First-principles data

| formula | system | theory | remark | result |
|---|---|---|---|---|
| half-monolayer (2×1) phase of O in triply coordinated sites on W(110) | surface W atom (bonded to 10 W, and to F of the adsorbate; 1.2 Å below the adsorbate-free surface's top heavy atom) beside reacted MoF6 (split into F5Mo (on O and W) and F (on W)), θ = 0.88 nm⁻² | r2SCAN on r2SCAN+rVV10 geometries | other products may be lower | Bader atomic charge q(W) in the electronic ground state 0.37 e; final-state partial charge on W from Bader analysis, including the charge of the core hole -0.18 e |
| fluorinated wurtzite ZnO(10-10), with 11.9 F per nm² | W atom (in F6W; bonded to 6 F, and to O of the surface) of reacted WF6 (split into F5W (on O and Zn) and F (on Zn)), coverage 0.75 per nm² | r2SCAN on r2SCAN+rVV10 geometries | the surface is metastable, as it has a lower form; other products may be lower | Bader atomic charge q(W) in the electronic ground state 3.28 e |
| amorphous InGaZnO₄ with 6.9 OH groups/nm² | W atom (in C8H18N2W; bonded to 2 N, and to 2 O of the surface) of the adsorbed product of the step O-H* + O-W(NtBu)2(NMe2)* → (O)2W(NtBu)2* + HNMe2 (earlier: W(NtBu)2(NMe2)2 binds at O-H and loses NMe2 as HNMe2), θ = 0.86 nm⁻² | r2SCAN on r2SCAN+rVV10 geometries | one small patch, and a learned potential made the glass; the surface is metastable, as it has a lower form; the product may have lower forms | Bader atomic charge q(W) in the electronic ground state 2.59 e; final-state partial charge on W from Bader analysis, including the charge of the core hole 2.38 e; gain in QTAIM electron population of the adsorbate due to the core hole (exaggerates the charge transfer) 0.53 |